Simulation summary

According to DFT-r2SCAN, Ba$_{4}$PtCu$_{3}$ (Pmm2, No. 25) has a states at the Fermi level per eV per atom of its element (Ba 5d) of 0.91, a states at the Fermi level per eV per atom of its element (Pt 5d) of 0.17 and a states at the Fermi level per eV per atom of its element (Cu 3d) of 0.067.

At the DFT-r2SCAN level, ZrMnRh$_{4}$Zn$_{2}$ (P4/mmm, No. 123) shows a states at the Fermi level per eV per atom of its element (Zr 4d) of 0.24, a states at the Fermi level per eV per atom of its element (Mn 3d) of 0.35, a states at the Fermi level per eV per atom of its element (Rh 4d) of 0.61 and a states at the Fermi level per eV per atom of its element (Zn 3d) of 0.008.

At the DFT-r2SCAN level, Pt$_{4}$ZnSi$_{3}$ (Pm, No. 6) shows a states at the Fermi level per eV per atom of its element (Pt 5d) of 0.18, a states at the Fermi level per eV per atom of its element (Zn 3d) of 0.005 and a states at the Fermi level per eV per atom of its element (Si 3p) of 0.17.

At the DFT-r2SCAN level, VNi$_{2}$Rh$_{6}$ (C2/m, No. 12) shows a states at the Fermi level per eV per atom of its element (V 3d) of 0.72, a states at the Fermi level per eV per atom of its element (Ni 3d) of 1.19 and a states at the Fermi level per eV per atom of its element (Rh 4d) of 1.07.